DFT results

[r²SCAN] Sc-Pd-In compound Sc2PdIn (P4/mmm, No. 123): mean Bader charge on scandium atoms = 1.50 e, mean Bader charge on palladium atoms = -1.76 e, mean Bader charge on indium atoms = -1.23 e
[r²SCAN] Hf3CN2 (Immm): elastic stiffness constant C44 = 170 GPa, elastic stiffness constant C55 = 217 GPa, elastic stiffness constant C66 = 173 GPa
[r²SCAN+rVV10] Ba2TeS (R3m, No. 160): shortest Ba–S bond length = 3.22 angstrom, shortest Ba–Te bond length = 3.46 angstrom
[r²SCAN+rVV10] Cs2LaYSe4 (P2/m): conduction-band density-of-states effective mass = 1.1 m_e, effective density of states in the conduction band at 300 K = 2.9e+19 per cm³, gap to the next-higher conduction band = 0.01 eV, hole effective mass = 0.95 m_e, density of states effective mass of holes = 1.4 m_e, effective density of states at the valence band edge at 300 K = 4.3e+19 per cm³
[r²SCAN shifted to the HSE06 gap] In(OH)3 (R-3): static index of refraction (electronic only) = 1.69, clamped-ion dielectric permittivity ε(∞) = 2.84, refractive index at 589 nm = 1.71, zero-frequency electronic birefringence Δn(0) = 0.001, birefringence at a wavelength of 589 nm = 0.001, Abbe coefficient = 50; vs experiment: In(OH)3 (dzhalindite, Im-3): refractive index 1.725
[r²SCAN shifted to the HSE06 gap + spin-orbit coupling] Tl5BiF8 (thallium bismuth fluoride) (R-3m, No. 166): real part of the refractive index at 589 nm with the electric field perpendicular to c = 1.87, c-axis refractive index at 589 nm = 1.88
[HSE] Y5GaSe4 (yttrium gallium selenide) (I4/m, No. 87): computed electronic band gap = 0.00 eV
[r²SCAN + spin-orbit coupling] KRb2SbF6 (R3, No. 146): valence-band spin splitting = 3 meV, SOC-induced conduction-band spin splitting = 36 meV, spin-splitting coefficient αCB = 0.22 eV Å